| Crystal | Symmetry | Functional | Mean bond length between the As site and its 4 nearest neighbours [Å] |
|---|---|---|---|
| Pb3As2O8 | C2 | DFT (r2SCAN) | 1.706 |
| In2Ga3As5 | C2 | DFT (PBEsol) | 2.527 |
| B6N5As | Cm | DFT (r2SCAN) | 1.881 |
| InGa2AlAs4 | Cm | DFT (PBEsol) | 2.502 |
| OsRu3As8 | C2/m | DFT (PBEsol) | 2.467 |
| In3Ga5As8 | Pm | DFT (PBEsol) | 2.524 |
| InGa2As3 | Cm | DFT (PBE) | 2.557 |
| GaAl5As6 | Cm | DFT (PBEsol) | 2.459 |
| In2Ga3AlAs6 | Cm | DFT (PBEsol) | 2.517 |
| GaAl3As4 | Cc | DFT (r2SCAN) | 2.458 |
| ScIn3Ga2As6 | Cm | DFT (PBEsol) | 2.577 |
| Y4As3F3 | P2/m | DFT (PBE) | 2.887 |
| In4Al2N3As3 | Cm | DFT (PBE) | 2.541 |
| MnNiAs2S6 | C2 | rev-vdW-DF2 | 2.457 |
| In3GaAs4 | Pm | DFT (PBE) | 2.635 |
| In6AsSb5 | Pm | DFT (PBEsol) | 2.690 |
| In2GaAlAs4 | Cm | DFT (PBE) | 2.584 |
| In2AlAsSb2 | Cm | DFT (PBEsol) | 2.608 |
| AlGaNAs | Pc | DFT (PBE) | 2.434 |
| In4Al2As3Sb3 | Cm | DFT (r2SCAN) | 2.606 |
| Ga3AlAs4 | Cm | DFT (LDA) | 2.434 |